First-principles data

PBE+U predicts that NaCoAlF6 (P321) has a net magnetization of 0.33 μ_B/atom. WC gives CoPt (#194) (without spin polarization) (remark: doubtful: it includes the strain energy of another functional's geometry) an energy relative to the ferromagnetically initialized state of 362.3 meV per Co atom. DFT (PBE) predicts that CrCsP2Se7 (#5) (under uniaxial strain of -0.5% in the [100] direction) has a distance from chromium to the furthest atom in its first coordination sphere of 2.560 Å and an average transverse strain of 0.159 %. DFT (PBEsol) predicts that Al2As3In (#156) has a stiffness matrix element C33 of 128.1 GPa, a stiffness matrix element C44 of 29.99 GPa, a Poisson's ratio from the Hill-averaged bulk and shear moduli of 0.278, an empirical-model Hv of 5.185 GPa, a longitudinal acoustic velocity (polycrystalline average) of 5.024 km/s and an isotropic aggregate VS of 2.785 km/s. DFT (PBEsol) gives Bi2CoHf6 (#189) (+3% (0001) biaxial strain) a cell volume per atom of 21.3 Å³ per atom. DFT (PBE) predicts that LiMn2NaO4 (#10) has an average nearest-neighbor distance at the 6-coordinate Mn site of 2.116 Å. r2SCAN meta-GGA predicts that Cd2LiPd (#225) (at 5 gigapascals) has an average DOS within approximately ±0.2 eV of the Fermi level of 0.298 states/eV per atom, a mean Fermi velocity ⟨vF⟩ of 11.61 10⁵ m/s, an isotropic shear modulus μ (Hill approximation) of 28.46 GPa, a polycrystalline Young's modulus (Hill) of 78.40 GPa, a stiffness matrix element C11 of 116.8 GPa and a stiffness matrix element C12 of 101.0 GPa. DFT (PBEsol) gives cubic spinel germanium nitride (-1.5% (001) biaxial strain) a cell volume per atom of 9.8 Å³ per atom.